First-principles data

Formula; Symmetry; Theory; Result
trigonal CaInUCl6; No. 163; r2SCAN+U; "⟨V_Bader⟩(Ca) 13.3 Å3; ⟨V_Bader⟩(In) 33.5 Å3; ⟨V_Bader⟩(U) 22.0 Å3; ⟨V_Bader⟩(Cl) 36.8 Å3"
monoclinic Cs4AsF; No. 15; r2SCAN+rVV10; "⟨V_Bader⟩(Cs) 45.2 Å3; ⟨V_Bader⟩(As) 59.5 Å3; ⟨V_Bader⟩(F) 19.4 Å3"
monoclinic Sc2MgHfP4; No. 10; r2SCAN meta-GGA; "⟨V_Bader⟩(Sc) 10.5 Å3; ⟨V_Bader⟩(Mg) 5.7 Å3; ⟨V_Bader⟩(Hf) 13.2 Å3; ⟨V_Bader⟩(P) 27.4 Å3"
tetragonal Y2ScGa2; No. 127; r2SCAN meta-GGA; "⟨V_Bader⟩(Y) 18.2 Å3; ⟨V_Bader⟩(Sc) 19.4 Å3; ⟨V_Bader⟩(Ga) 31.7 Å3"
monoclinic Sr4Ti3MoO12; No. 12; r2SCAN+U; "⟨V_Bader⟩(Sr) 15.7 Å3; ⟨V_Bader⟩(Ti) 6.7 Å3; ⟨V_Bader⟩(Mo) 9.8 Å3; ⟨V_Bader⟩(O) 12.6 Å3"
Pa2NpO6; P-3m1; r2SCAN+U; "⟨V_Bader⟩(Pa) 15.7 Å3; ⟨V_Bader⟩(Np) 17.6 Å3; ⟨V_Bader⟩(O) 12.5 Å3"
ZrAl2Si; Cmcm; r2SCAN meta-GGA; "⟨V_Bader⟩(Zr) 15.7 Å3; ⟨V_Bader⟩(Al) 12.1 Å3; ⟨V_Bader⟩(Si) 26.6 Å3"
tetragonal Rb2VBr4; No. 139; r2SCAN+U+rVV10; "⟨V_Bader⟩(Rb) 29.2 Å3; ⟨V_Bader⟩(V) 12.1 Å3; ⟨V_Bader⟩(Br) 38.8 Å3"